{"formula": "the reaction Ru(Me-amd)2(CO)2* → Ru(Me-amd)2(CO)* + CO* on Ru(0001) precovered with 7.5 O per nm²", "case": "1.59 nm² cell, Me-amd: N,N'-dimethylacetamidinate", "xc": "r2SCAN+rVV10//rev-vdW-DF2", "remark": "the same calculation in rev-vdW-DF2 missed its lab check on clean surfaces' barriers; the barrier may be far too high, as the path may not begin at the reactant's lowest pose", "activation barrier relative to the adsorbed reactant [eV]": 0.79, "transition-state energy relative to the gas-phase reactant [eV]": -3.51}
{"formula": "the reaction acac* → CH3CCHC(CH3)O* + O* on Co/Si-terminated CoSi2(110)", "case": "acac: acetylacetonate", "xc": "RPBE//rev-vdW-DF2", "activation barrier relative to the adsorbed reactant [eV]": 0.67}
{"formula": "elementary step SiHOCH(CH₃)₂* → CH₃CH(CH₃)O* + SiH* over Si/Ti-terminated C54-TiSi₂(131) with lattice axes ordered a < b < c", "xc": "RPBE//rev-vdW-DF2", "activation barrier relative to the adsorbed reactant [eV]": 0.08}
{"formula": "*CH₃OH → *CH₃O + *H on CH₂CHCH₂*-precovered Rh(211), 2.8 CH₂CHCH₂* nm⁻²", "case": "periodic surface cell of 1.07 square nanometres", "xc": "RPBE//rev-vdW-DF2", "remark": "the reactant is unbound in this method, so this means little", "activation barrier relative to the adsorbed reactant [eV]": 0.88}